DFT results

When CaP<sub>3</sub> (space group P-1) is calculated with HSE06 under pressure (with r2SCAN's cells and pressures), the dE_g/d(ln V) (HSE06) is 4.04 eV and the dE_g/d ln V of the lowest direct gap (HSE06) is 4.04 eV.
We ran HSE06 under pressure (with r2SCAN's cells and pressures) on K<sub>4</sub>MgZnSn<sub>2</sub> (space group Pmma) and found that its dE_g/d(ln V) (HSE06) is -0.19 eV and its dE_g/d ln V of the lowest direct gap (HSE06) is -0.18 eV.
We ran HSE06 under pressure (with r2SCAN's cells and pressures) on K2ZnSi (space group Cmcm) and found that its dE_g/d(ln V) (HSE06) is 0.71 eV and its dE_g/d ln V of the lowest direct gap (HSE06) is 0.99 eV.
We ran HSE06 under pressure (with r2SCAN+rVV10's cells and pressures) on Cs<sub>2</sub>PtP<sub>2</sub> (space group Cmcm) and found that its dE_g/d(ln V) (HSE06) is 5.03 eV and its dE_g/d ln V of the lowest direct gap (HSE06) is 4.38 eV.